Simulation summary

| Compound | Space group | Case | Method | Remark | Substitution energy [eV] |
|---|---|---|---|---|---|
| L12 Pt3In | - | Rh(In) defect, 1 in every 8 substituted | r2SCAN meta-GGA | doubtful | 2.31 |
| ZrTa2Pt2Se10 | P3m1 | Bi(Pt) defect (site 2 of 2), 1 in every 6 substituted | rVV10 | - | 1.21 |
| LaY2In3Te6 | C2/m | Cl(Te) defect (site 2 of 2), 1 in every 18 substituted | r2SCAN meta-GGA | - | -0.34 |
| LiInSe2 | I41/amd | Cl(Se) defect, 1 in every 16 substituted | PET-MAD-S 1.6 (machine-learned potential) | - | -1.17 |
| TaCo2Al | Fm-3m | Cr substituting for Al, 1 in 8 | r2SCAN meta-GGA | - | 1.55 |
| MgAl2O4 spinel | - | In(Al) defect, 1 in every 16 substituted | HSE06 hybrid DFT | doubtful: it includes the strain energy of another functional's geometry | 4.79 |
| Tl5Te2Br | I4/mcm | Cl(Br) defect, 1 in every 4 substituted | PET-OMat-S (machine-learned potential) | - | -0.27 |
| Sc2Ir | Fd-3m | Hf(Sc) defect (6-fold site), 1 in every 16 substituted | TPSS | doubtful: it includes the strain energy of another functional's geometry | -0.22 |
| Ti2Ni2Al | P4/mbm | Cu(Ni) defect, 1 in every 12 substituted | DFT (PBEsol) | - | 0.65 |
| ordered Sn0.125Ge0.5625Si0.3125 | Cm | Bi(Ge) defect (site 2 of 9), 1 in every 27 substituted | SevenNet-l3i5 (machine-learned potential) | - | 1.01 |
| Si4C | C2 | As(Si) defect (site 4 of 5), 1 in every 32 substituted | r2SCAN meta-GGA | - | 1.49 |
| CsMg2Cd2As3 | Pmmm | Ga(Cd) defect, 1 in every 8 substituted | r2SCAN+rVV10 | doubtful: it includes the strain energy of another functional's geometry | 0.54 |